Simulation summary

- Mg-Gd-Cu compound MgGdCu2 (Fm-3m, no. 225): r2SCAN θ_D^el 228.5 K
- SrHfPt2 (P4/mmm): HISS θ_D^el 218.0 K